First-principles data

formula & symmetry & theory & cell volume per atom [Å³/atom] \\
\hline
La$_3$Si$_2$Zn$_3$ & Cmcm & DFT (r2SCAN) & 24.1 \\
Au$_2$Ni$_2$Se$_5$ & P2$_1$/c & r2SCAN+rVV10 & 20.2 \\